DFT results

| compound | space group | case | method | calculated E_g [eV] |
|---|---|---|---|---|
| Mo4Ta5 (100) surface | I4/mmm, tetragonal | thickness t = 4.8 Å | r2SCAN | 0.00 |
| MgLa3Al | Cmcm | - | HSE12 | 0.00 |